At the HISS + transition-state theory with r2SCAN prefactors level, interstitial H in amorphous In-Zn oxide (In:Zn = 5:1) (remark: a learned potential made the glass; the activation energy is too high, to judge by measurements) shows a standard deviation over samples of Ea for defect diffusion, charge state +1, T from 100 to 400 °C of 0.14 eV. According to HSE06 (relaxed in HSE06) + transition-state theory with r2SCAN prefactors, vacant O site in amorphous InGaZnO4 (remark: a learned potential made the glass; not checked against measurements) has a standard deviation over samples of Ea for defect diffusion, charge state +2, T from 100 to 400 °C of 0.15 eV. At the HSE06 + transition-state theory with r2SCAN prefactors level, an O vacancy in amorphous In-Zn oxide (In:Zn = 1:2) (remark: a learned potential made the glass; not checked against measurements) shows a standard deviation over samples of Ea for defect diffusion, charge state +2, T from 100 to 400 °C of 0.13 eV. At the r2SCAN + transition-state theory level, H interstitial in amorphous Ga-Zn-O (Ga:Zn = 1:2) (remark: a learned potential made the glass; the activation energy is too high, to judge by measurements) shows a standard deviation over samples of Ea for defect diffusion, charge state +1, T from 100 to 400 °C of 0.10 eV. According to HSE06 + transition-state theory with r2SCAN prefactors, missing oxygen atom in amorphous Ga-Zn oxide with an Ga-to-Zn atomic ratio of 2:1 (remark: a learned potential made the glass; not checked against measurements) has a standard deviation over samples of Ea for defect diffusion, charge state +2, T from 100 to 400 °C of 0.30 eV.